DFT results

CaIrIn2 (Cmcm); PET-MAD-S 1.6 (machine-learned potential); lowest optical-branch frequency at the BZ center (negative for an imaginary mode) 79.17 cm^-1
CaNiGa2 (Cmcm), (110) facet, film thickness 11.2 Å; r2SCAN; theoretical energy gap 0.00 eV
Zr2Zn3Ga3 (Pmmm); r2SCAN+SOC; density of electronic states g(E) within roughly 0.4 eV on either side of the Fermi level 0.244 states/eV per atom
LaRu2Ge2 (I4/mmm), (100) facet, film thickness 4.3 Å; LDA (remark: doubtful: it includes the strain energy of another functional's geometry); surface energy γ 1.86 J/m²
SrHfO3 (R-3), neutral Li interstitial (Li(i)), pure-element reservoirs, 30-atom supercell; PBEsol (remark: doubtful); defect formation enthalpy ΔHf 0.85 eV
Ru4Ta3NbC6 (P1); HSEsol; density of electronic states g(E) within roughly 0.4 eV on either side of the Fermi level 0.279 states/eV per atom
SrIn2Bi, (100) slab, about 10 Å thick, orientation given in the ordered crystal's axes, with thallium in place of the outermost indium; HISS+SOC (remark: doubtful); density of electronic states g(E) within roughly 0.2 eV on either side of the Fermi level 0.327 states/eV per atom
MgSc2Pd3 (P4/mmm), (101) facet, film thickness 9.3 Å; HSE06 (remark: doubtful: it includes the strain energy of another functional's geometry); surface energy γ 1.62 J/m²
Mn2CoZn (P4mm), (110) facet, film thickness 4.0 Å; HSE06 (remark: doubtful); electron work function 4.20 eV
HfFePtAl (F-43m), neutral Hf monovacancy (V(Hf)), pure-element reservoirs, 32-atom supercell; PBEsol; defect formation enthalpy ΔHf 3.17 eV
Mg6Hg4SeSTe8 (Pm); TASK; me* 0.13 m_0
Y3In3Se5S (Cm); PET-OMat-S (machine-learned potential); bulk modulus B0 33 GPa